Computed values

compound	symmetry	method	formation energy per atom [eV per atom]	expt.
monoclinic CaY₂Te₄	C2/m	r²SCAN+rVV10	-1.75	-
cubic SrNb₂O₆ (strontium metaniobate)	Pm3̄	r²SCAN+rVV10	-3.09	-
pyrite-type copper disulfide	-	r2SCAN	-0.19	-
monoclinic Sr₂₃CuHf₄O₃₂	Cm	r²SCAN0	-3.09	-
Ca2Fe2O7	Fd-3m	r2SCAN	-1.98	-
rhombohedral Mg₃Rh₃In	R3̄m	r2SCAN	-0.52	-
Th2Ni2Hg	P4/mbm	r2SCAN	-0.46	-
Y3MnB7	Cmcm	r2SCAN	-0.63	-
orthorhombic MgPtZn	Cmcm	r2SCAN	-0.55	-
Zr3Ge	P42/n	r²SCAN+rVV10	-0.61	-
tetragonal KCaAs	P4/nmm	r2SCAN	-1.04	-
monoclinic ScGeTe₃	P2₁/m	r²SCAN+rVV10	-0.68	-
triclinic Fe₄Al₃	P1	r2SCAN	-0.18	-
hexagonal ZrMn₆GaGe₅	P6̄m2	r2SCAN	-0.27	-
orthorhombic AcPtAl	Pnma	r2SCAN	-1.03	-
rhombohedral In₂TeSe	R3m	r²SCAN+rVV10	-0.53	-
Sr16Al24SbO48Se3	F-43m	r2SCAN	-3.20	-
tetragonal MgHg₂	I4/mmm	r2SCAN	-0.13	formation enthalpy -60.5 kJ/mol, or -0.209 eV/atom (298 K, Knudsen effusion mass spectrometry)
La2Pd6P3	P-62m	r2SCAN	-1.00	-
monoclinic Hg₂ZnTe₃	Cc	r²SCAN+rVV10	-0.28	-
α2-Ti₃Ga	-	r²SCAN+rVV10	-0.36	-
orthorhombic Ba₂Au₃Sn	Pmm2	r²SCAN+rVV10	-0.75	-
trigonal Ba₈Bi₁₅SbO₄₈	P312	r2SCAN	-1.53	-
triclinic Ca₃Ga₃N₅	P1̄	r2SCAN	-0.84	-
orthorhombic Sc₃HfSi₈	Pmm2	r2SCAN	-0.53	-
monoclinic Y₈ZnNi₃F₃₂	C2/m	r²SCAN+U	-3.88	-
cubic Pd₃Se₄	Fd3̄m	r²SCAN+rVV10	-0.32	-
tetragonal AgZn₂GaSe₄	I4̄2m	HSE06+D3	-0.67	-
monoclinic La₅Os₂O₁₂	C2/m	r2SCAN	-2.88	-
ZnBeO2	I-42d	r²SCANh	-2.29	-
rhombohedral KScS₂	R3̄m	r²SCAN+rVV10	-2.06	-
cubic ZrW₂O₈ (zirconium tungstate)	P2₁3	r2SCAN	-2.66	-